Simulation summary

compound & symmetry & case & theory & longitudinal elastic constant cl (input to AMSET) [GPa] \\
\hline
KNbS2 & No. 194 & temperature: 300, bands: hse06, carriers: holes, doping: 19 & strained cells' stresses (r2SCAN) & 144 \\
KNa2Cu3As2 & No. 166 & temperature: 600, bands: hse06, carriers: electrons, doping: 20 & strained cells' stresses (r2SCAN) & 65 \\
CuBe2BS4 & I-4 & temperature: 300, bands: hse06, carriers: holes, doping: 19 & strained cells' stresses (r2SCAN) & 200 \\
tetragonal thallium indium ditelluride & No. 140 & temperature: 300, carriers: electrons, doping: 19 & strained cells' stresses (r2SCAN+rVV10) & 48 \\
SmBiO2S & P3m1 & temperature: 300, carriers: holes, doping: 19 & strained cells' stresses (PBEsol) & 183 \\
alpha-palladium(II) chloride & No. 58 & - & strained cells' stresses (r2SCAN+rVV10) & 37 \\
CdZnGeS4 & No. 82 & - & strained cells' stresses (r2SCAN) & 75 \\
Mg6SbPN2 & P4/mmm & temperature: 300, carriers: holes, doping: 19 & strained cells' stresses (r2SCAN+rVV10) & 193 \\
La2AsH3 & No. 164 & temperature: 300, bands: hse06, carriers: holes, doping: 19 & strained cells' stresses (r2SCAN) & 131 \\
SrAgP & P63/mmc & - & strained cells' stresses (r2SCAN) & 115 \\
InGa2AsP2 & No. 44 & temperature: 300, carriers: holes, doping: 19 & strained cells' stresses (r2SCAN+rVV10) & 137 \\
YMgCBr & No. 164 & temperature: 300, bands: hse06, carriers: electrons, doping: 19 & strained cells' stresses (r2SCAN+rVV10) & 85 \\